Computed values

We ran GGA-PBEsol on rhombohedral intermetallic Ag7Cu2 (No. 148) (remark: doubtful) and found that its density of states N(E) averaged over approximately EF ± 0.4 eV is 0.242 states/eV per atom.